| Crystal | Space group | Functional | Remark | Formation energy from the elements [eV/atom] | expt. |
|---|---|---|---|---|---|
| Sn3GeO4 | Pm | rVV10 | - | -1.3 | - |
| Rb2ZnO2 | I4/mmm | r2SCAN+D3(BJ) | doubtful: it includes the strain energy of another functional's geometry | -1.4 | - |
| KNaSn2Bi2 | P4mm | DFT (r2SCAN) | - | -0.2 | - |
| Nb3CuN | Pm-3m | MACE-MPA-0 (machine-learned potential) | - | -0.4 | - |
| MgZn4STe4 | I-4 | r2SCAN+D3(BJ) | - | -0.7 | - |
| half-Heusler TiPdSn | F-43m | PET-OMAD-S (machine-learned potential) | - | -0.6 | - |
| Co2NiAl3 | P4/mmm | DFT (r2SCAN) | - | -0.6 | - |
| BaGeTeO6 | P-6c2 | DFT (r2SCAN) | - | -2.0 | - |
| AgTlS | P4/nmm | rev-vdW-DF2 | - | -0.3 | AgTlS (phase not stated): formation enthalpy -72.9 kJ/mol (298 K, EMF) |
| Fr2Se3 | Cmc2_1 | PET-MAD-S 1.6+D3(BJ) (machine-learned potential) | - | -0.9 | - |
| In4NAs2Sb | P3m1 | DFT-PBEsol | - | 0.1 | - |
| InGaSSe | Pm | SCAN+rVV10 | - | -0.6 | - |